Calculated properties

| compound | space group | system | method | remark | result |
|---|---|---|---|---|---|
| rhombohedral Rb3VSeTe3 | R3m | - | DFT-r2SCAN | - | formation energy -1.00 eV atom⁻¹ |
| orthorhombic ordered In0.5Ga0.5P0.5As0.5 | Pmm2 | - | DFT-HSE06 | - | first-shell In bond distance (max.) 2.605 angstrom |
| cubic Ti2CoMg | F-43m | on the lattice of Mn2CoMg | DFT (LDA) | - | magnetization M 0.00 μ_B/atom |
| trigonal Zn2PbS3 | P-3m1 | - | DFT-HSE06 | - | calculated smallest direct gap 1.938 eV |
| Mg4ZnTe5 | R-3m | - | PET-MAD-S 1.6 (machine-learned potential) | - | polycrystalline shear modulus in the Voigt-Reuss-Hill approximation 22.62 GPa; Young's modulus E in the Hill approximation 58.51 GPa; elastic constant C11 76.42 GPa; elastic constant C12 37.59 GPa; elastic constant C13 27.41 GPa; elastic constant C33 87.57 GPa |
| Bi3Sb2Se | Immm | - | HSE12s+SOC | - | volume 30.9 A^3/atom |
| NbV5 | Cmmm | -1.5% biaxial strain in the (001) plane | PET-OMAD-S (machine-learned potential) | - | E_strain 3.990 meV atom⁻¹; average of the two in-plane principal stresses (tension taken as positive) -3.194 GPa |
| Ag2ZnGeS2Se2 | Fmm2 | on the lattice of Ag2CdGeS2Se2 | DFT-PBEsol | - | calculated Eg 0.00 eV |
| monoclinic ordered Rb2Zn0.5Cd0.5Ge0.5Sn0.5 | Cm | on the lattice of Rb4ZnCdPbSn | DFT-PBEsol | - | calculated Eg 0.24 eV |
| trigonal AlB5N6 | P3m1 | - | DFT-PBEsol | - | volume 6.6 A^3/atom |
| cubic Sr6N2BiP | Fm-3m | - | DFT-PBEsol | - | calculated Eg 0.29 eV |
| In7AlSb8 | Pmm2 | -4.5% uniaxial strain along [001] | DFT-r2SCAN | doubtful: the cells may differ in a second way, such as a distortion that only some of them made, so their differences needn't come from the stated change | electronic DOS in a window of about ±0.4 eV centered on the Fermi energy 0.374 states/eV per atom; E_strain 7.411 meV atom⁻¹; uniaxial stress σ (positive in tension) -3.679 GPa |